[RPBE//rev-vdW-DF2] formation of NO* and N* from N2O* on the Rh(111) slab with Cp preadsorbed at a surface density of 1.9 nm⁻², surface cell area 1.57 nm² (remark: the clean surface's cell may differ in width): coverage-induced shift of the transition-state energy from its clean-surface value, both relative to the gas phase = -0.18 eV
[rev-vdW-DF2] reaction Ru(MeCp)2* → Ru(MeCp)* + (MeCp)* on Ru(0001) precovered with 1.3 (MeCp) per nm², surface cell area 1.59 nm² (remark: this method missed its lab check on clean surfaces' barriers; the clean surface was searched harder than the layer; DFT didn't follow the whole path; the clean surface's value is doubtful): coverage-induced shift of the transition-state energy from its clean-surface value, both relative to the gas phase = 0.54 eV
[r2SCAN+rVV10//rev-vdW-DF2] Ir(Me-amd)(CO)2(ads) → Ir(CH3NC(CH3)NCH2)(CO)2(ads) + H(ads) on the Ir(111) surface precovered with 11.2 Al atoms per nm², 1.61 nm² cell, Me-amd: N,N'-dimethylacetamidinate (remark: the same calculation in rev-vdW-DF2 missed its lab check on clean surfaces' barriers; the barrier may be far too high, as the path may not begin at the reactant's lowest pose; the search may have missed a lower arrangement of the layer; only an estimate, as no saddle converged; it binds differently on the clean surface): coverage-induced shift of the transition-state energy from its clean-surface value, both relative to the gas phase = 0.46 eV
[RPBE//rev-vdW-DF2] HCOOH(ads) → CHOH(ads) + O(ads) on Mo(321) at a PhEt precoverage of 1.2 nm⁻², 1.67 nm² cell, PhEt: ethylbenzene (remark: the clean surface's cell may differ in width): coverage-induced shift of the transition-state energy from its clean-surface value, both relative to the gas phase = -0.36 eV